| crystal | space group | theory | remark | enthalpy of mixing ΔH$_{mix}$ from the Cm end members HfPt$_{2}$Se$_{4}$Te$_{2}$ and HfPt$_{2}$Se$_{4}$S$_{2}$ [meV per atom] |
|---|---|---|---|---|
| HfPt$_{2}$Se$_{4}$TeS | P1, #1 | rev-vdW-DF2 | doubtful: the cell and its end members may not have kept one structure | 5.753 |